Computed values

Q: What does r²SCAN give for an O atom (bonded to 3 In and 1 Zn; 3.16 Å from the defect) at interstitial H (charge -1; as a hydroxyl; nearest metals Zn at 2.3 Å, In at 2.5 Å, In at 2.6 Å, In at 3.0 Å and Ga at 3.5 Å) in low-density a-InGaZnO₄ model with ρ = 5.53 g·cm⁻³ (remark: not checked against measurements; a learned potential made the glass; metals trap two of the electrons, and in HSE06 such forms are almost never as stable as charge +1; includes a lasting rearrangement of the glass; without the cell's charged background, about 0.2 eV higher per unit of positive charge; with the core hole its sign may differ)?
A: The initial-state O 1s core-level shift (CLS) from the mean O binding energy in the defect-free film is 0.07 eV and the defect-induced initial-state shift in the O 1s binding energy of the same atom is -0.33 eV.

Q: What does HSE06 ΔSCF on r2SCAN geometries give for an interstitial F atom in m-hafnia (charge -1, atom: Hf with 7 O at 2.05 to 2.29 Å and 1 F at 2.14 Å, 2.1 Å from the defect) (remark: such values missed their lab check, which had only other elements; the frozen core may make Hf's shifts 10 to 20% too large)?
A: The ΔEB(Hf 4f) relative to the perfect crystal is -0.19 eV.

Q: What does r2SCAN + Landauer transport give for a melt-quenched TiN interlayer about 15 Å thick between bcc Mo(110) electrodes (mean of 3 small samples, listed from the bottom up, close-packed rows parallel) (remark: this method missed its lab check on sharp joins of pure metals; a learned potential made the glass)?
A: The ASR (area-specific resistance) is 5.45 fΩ m².

Q: What does rev-vdW-DF2 give for the reaction H2O* + O* → 2 OH* on Si-terminated tetragonal MoSi2(112) (remark: this method missed its lab check; a lower minimum lies just before the saddle; the top lies below the separated reactants or products)?
A: The Ea relative to separately adsorbed reactants is -0.28 eV.